Computed values

Crystal, Space group, Case, Method, Remark, Result, measured
monoclinic TiV₃Co₄Si₄, Pm, +1.6% [100] uniaxial strain, LDA, -, density of states within about 0.4 eV of the Fermi level 0.756 states/eV per atom, -
monoclinic GeSi₇, Cm, under 2 GPa pressure, Tersoff (force field), -, lowest optical phonon at the zone centre (negative if imaginary) 142.5 cm⁻¹, -
hexagonal InN, -, -, PBE, -, lowest optical phonon at the zone centre (negative if imaginary) 84.20 cm⁻¹, -
trigonal Ti₂Re₂S₇Se, P3m1, -, PBE+D3(BJ), doubtful, density of states within about 0.4 eV of the Fermi level 0.566 states/eV per atom, -
orthorhombic Ba₂Pt₅Pd₅, Cmmm, "biaxial ε_∥ = -0.75%, (001) plane", PBEsol, -, longest distance from Pd to its first shell of neighbours 2.706 Å; strain normal to the (001) plane 0.565 %, -
trigonal K₂CoNiO₄, P3̄m1, -, SevenNet-0 (machine-learned potential), without LO-TO splitting, highest zone-center phonon 453 cm⁻¹, -
cubic AlGa₃N₄, P4̄3m, -, LDA, -, mean electronic relative permittivity 5.491; long-wavelength refractive index (mean over directions) 2.343; birefringence (extraordinary less ordinary index) 0.000, -
trigonal LaYO₃, P3m1, -, HSE06, -, calculated band gap 5.55 eV, -
tetragonal Pb₂CuTeO₆, I4/m, -, PBE+U, -, electron effective mass 1.61 electron masses, -
Co6SnGeSi, P-6, -, MACE-MPA-0 (machine-learned potential), -, shear modulus (Hill average) 44.67 GPa; Young's modulus (Hill average) 122.2 GPa; elastic constant C11 203.8 GPa; elastic constant C12 128.5 GPa; elastic constant C13 136.7 GPa; elastic constant C33 182.4 GPa, -
trigonal BaAlGeH, P3m1, -1.5% [0001] uniaxial strain, PBEsol, -, lowest optical phonon at the zone centre (negative if imaginary) 110.0 cm⁻¹, -
weberite-type Y₃TaO₇, C222₁, +1% [010] uniaxial strain, optB88-vdW, -, electron effective mass 1.14 electron masses, -
cubic perovskite YAlO3, Pm-3m, -, PBE, -, bulk modulus 201 GPa, "YAlO3 (GdFeO3-type perovskite, Pnma): bulk modulus = 192 GPa (isothermal, from high-pressure compression)"
B1 LiCl, -, "ε_biax = +2.4% in the (110) plane, all other strains zero", PBE, -, electron effective mass 0.47 electron masses, -
MgSn2ZnO4, P4mm, -, AM05, -, hole mass (harmonic mean over directions) 0.692 m_e, -
monoclinic GeSiN₂O, P2₁, "biaxial ε_∥ = -1.2%, (001) plane", PBE, -, "energy relative to the unstrained cell 2.963 meV/atom; mean in-plane stress, positive in tension -3.029 GPa", -